Q: What does r2SCAN meta-GGA give for La2Fe2In (space group Immm)?
A: The product of resistivity and electron mean free path along the least favourable axis is 43.5 ×10⁻¹⁶ Ω m².

Task: estimate the r2SCAN meta-GGA result for La2NiGe2 (space group C2/m).
Answer: magnetisation μ_0M 0.045 T and DOS spin polarization at E_F 38 %